Calculated properties

Calculations on VPt2S6 [P-3m1] with DFT-HSE06 yield a highest spin magnetic moment among all atomic sites of 1.258 Bohr magnetons, a density of states within about 0.4 eV of the Fermi energy of 0.092 states/eV per atom and a spin polarization ratio near the Fermi energy of 42.99 %.